First-principles data

With r2SCAN, we obtain for an O atom (bonded to 1 In, 1 Ga and 2 Zn; 3.02 Å from the defect) at an O vacancy (charge 0; the missing O was bonded to 1 Ga and 3 Zn; nearest metals Ga at 1.5 Å, Zn at 1.5 Å, Zn at 2.6 Å, Zn at 2.7 Å and Ga at 3.6 Å) in a-InGaZnO4 (remark: such values missed their lab check; a learned potential made the glass) a quadrupole coupling C_Q of ¹⁷O of 3.25 MHz and a field-gradient asymmetry η of 0.78.